[PBE0-D3(BJ)] gas-phase reaction NbI4 → NbI3 + I: d(Nb-I) to the leaving ligand in the reactant = 2.613 Å, summed Wiberg-Mayer bond order to the departing ligand = 1.15, k_rel (relaxed force constant) of the bond undergoing dissociation = 186 N/m, Bader charge of the leaving ligand in the reactant = -0.40 e, electronic bond dissociation energy without fragment relaxation = 326 kJ/mol